First-principles data

At the PBEsol on HSE06 geometries level, N on B's site in BN (space group F-43m) (charge +1, spin 1/2, about C3v symmetry, nucleus: B with 4 N at 1.55 to 1.57 Å, 2.8 Å from the atom with the most spin, mean of 3 alike) shows an isotropic component of the boron-11 hyperfine interaction of 0.40 MHz, a b(¹¹B) (A∥ = a + 2b) of 0.74 MHz, an e²qQ/h for ¹¹B of -0.08 MHz and a N↑ − N↓ in the atom's Voronoi cell of 0.000 electrons.